ZnInGaO4 [R3m], rhenium atom occupying a zinc lattice site; r2SCAN meta-GGA (remark: the spin is unsure); local moment on the Re atom (charge +2, in its PAW sphere) 0.84 μB